First-principles data

When the (10-10) surface plane of hexagonal Ti2NSb (space group P63/mmc) (film 13.9 angstroms in thickness) is calculated with DFT-r2SCAN, the average DOS within approximately ±0.2 eV of the Fermi level is 0.692 states/eV per atom.
When the (100) surface plane of monoclinic Mo3W2Nb2 (space group C2/m) (film 5.0 angstroms in thickness) is calculated with HSE03+SOC, the average DOS within approximately ±0.2 eV of the Fermi level is 1.030 states/eV per atom.
When tetragonal InAgAu2 (space group I-4m2) is calculated with DFT-PBEsol, the average DOS within approximately ±0.2 eV of the Fermi level is 0.292 states/eV per atom, the ⟨v_F⟩ is 10.90 10⁵ m/s, the Voigt–Reuss–Hill shear modulus is 26.54 GPa, the E_VRH is 74.47 GPa, the C11 is 151.2 GPa and the C12 is 129.2 GPa.
We ran DFT (LDA) on the (10-10) surface of NbMn2 (space group P63/mmc) (12.4 Å film) and found that its average DOS within approximately ±0.2 eV of the Fermi level is 1.483 states/eV per atom.
We ran r²SCAN+SOC on the (110) surface plane of tetragonal RhIrW2 (space group P4/mmm) (film 7.7 angstroms in thickness) and found that its average DOS within approximately ±0.2 eV of the Fermi level is 0.938 states/eV per atom.
When orthorhombic In2CuLa (space group Cmcm) is calculated with DFT-r2SCAN, the average DOS within approximately ±0.2 eV of the Fermi level is 0.399 states/eV per atom.
When the (110) surface plane of MnP-type PtSi (film 4.5 angstroms in thickness) is calculated with r²SCAN+SOC (remark: doubtful), the average DOS within approximately ±0.2 eV of the Fermi level is 0.340 states/eV per atom.
When the (100) surface of Sr2Ag2In (space group C2/c) (10.2 Å film) is calculated with r²SCAN+D4, the average DOS within approximately ±0.2 eV of the Fermi level is 0.575 states/eV per atom.
We ran rMS-RPBEl on tetragonal Zn8Cu (space group I4/mmm) and found that its average DOS within approximately ±0.2 eV of the Fermi level is 0.319 states/eV per atom.
We ran DFT-r2SCAN on the (11-20) surface of Y4SnC2Bi (space group P-6m2) (7.2 Å film) and found that its average DOS within approximately ±0.2 eV of the Fermi level is 0.304 states/eV per atom.
We ran DFT (LDA) on the (11-20) surface plane of hexagonal CuCaAs (space group P-6m2) (film 10.2 angstroms in thickness) and found that its average DOS within approximately ±0.2 eV of the Fermi level is 0.215 states/eV per atom.
When the (001) surface plane of tetragonal PtRh (space group P4/nmm) (film 7.7 angstroms in thickness) is calculated with r²SCAN+SOC, the average DOS within approximately ±0.2 eV of the Fermi level is 1.194 states/eV per atom.
When TiRh2Al (space group I4/mmm) is calculated with HISS, the average DOS within approximately ±0.2 eV of the Fermi level is 0.203 states/eV per atom and the ⟨v_F⟩ is 7.897 10⁵ m/s.
When the (010) surface plane of monoclinic Sc6Te3SeS2 (space group C2/m) (film 11.6 angstroms in thickness) is calculated with DFT-PBEsol, the average DOS within approximately ±0.2 eV of the Fermi level is 0.616 states/eV per atom.
When a (0001) film of La2Pt6Zn (about 12 Å thick (on the ordered crystal's own axes), with Ir for the outermost Pt) is calculated with DFT-r2SCAN, the average DOS within approximately ±0.2 eV of the Fermi level is 0.891 states/eV per atom.
We ran DFT-r2SCAN on the (100) surface plane of tetragonal CuUPO (space group P4/nmm) (film 3.7 angstroms in thickness) and found that its average DOS within approximately ±0.2 eV of the Fermi level is 0.629 states/eV per atom, its DOS spin polarization near E_F is 93.32 % and its maximum atom-resolved spin moment is 2.031 μ_B.
When the (100) surface plane of tetragonal RhMnCaP2 (space group I-4m2) (film 7.9 angstroms in thickness) is calculated with DFT (LDA) (remark: doubtful), the average DOS within approximately ±0.2 eV of the Fermi level is 0.787 states/eV per atom, the DOS spin polarization near E_F is -16.33 % and the maximum atom-resolved spin moment is 2.126 μ_B.
When a thin film exposing the (110) face of Pt4MoW (approximately 8 Å thick, with Ti on the outermost Mo sites) is calculated with DFT-r2SCAN, the average DOS within approximately ±0.2 eV of the Fermi level is 0.781 states/eV per atom.
We ran DFT-PBEsol on the (100) surface plane of orthorhombic Ni5Co (space group Cmmm) (film 10.4 angstroms in thickness) and found that its average DOS within approximately ±0.2 eV of the Fermi level is 1.378 states/eV per atom, its DOS spin polarization near E_F is -80.90 % and its maximum atom-resolved spin moment is 1.966 μ_B.
We ran DFT-PBEsol on the (010) surface plane of orthorhombic Sn6CuLa2 (space group Amm2) (film 6.7 angstroms in thickness) (remark: doubtful) and found that its average DOS within approximately ±0.2 eV of the Fermi level is 0.583 states/eV per atom.
We ran DFT-r2SCAN on Tm (space group Fm-3m) and found that its average DOS within approximately ±0.2 eV of the Fermi level is 7.552 states/eV per atom, its ⟨v_F⟩ is 0.656 10⁵ m/s, its DOS spin polarization near E_F is -73.57 % and its maximum atom-resolved spin moment is 1.464 μ_B. In the lab, Tm (phase not stated) shows an ordered moment of 7 μB (for Tm, 4.2 K, neutron diffraction).
When the (110) surface of TaAu4 (space group I4/mmm) (8.2 Å film) is calculated with DFT-PBEsol, the average DOS within approximately ±0.2 eV of the Fermi level is 0.622 states/eV per atom.
We ran DFT (LDA) on a thin film exposing the (10-10) face of IrRu2Sc3 (roughly 8 Å in thickness, corresponding to a {211} face of the cubic parent) and found that its average DOS within approximately ±0.2 eV of the Fermi level is 0.724 states/eV per atom.
When the (10-10) surface of La2Zn3Al6 (space group P-62m) (20.1 Å film) is calculated with mBEEF, the average DOS within approximately ±0.2 eV of the Fermi level is 0.420 states/eV per atom.